| Formula | Symmetry | Case | Theory | Result |
|---|---|---|---|---|
| famatinite Cu3SbS4 | I-42m | - | HSE06 + spin-orbit coupling | intrinsic carrier conc. (T = 300 K) 4.4e+15 cm⁻³; intrinsic carrier conc. (T = 600 K) 1.1e+18 cm⁻³; intrinsic carrier conc. (T = 900 K) 9.7e+18 cm⁻³ |
| Cs₂LiAsO₄ | #36 | electrons | HSE06 + spin-orbit coupling | Seebeck coefficient at 900 K and a carrier concentration of 1e+18 cm⁻³ -526 uV/K; Seebeck coefficient at 900 K and a carrier concentration of 1e+19 cm⁻³ -330 uV/K; Seebeck coefficient at 900 K and a carrier concentration of 1e+20 cm⁻³ -150 uV/K |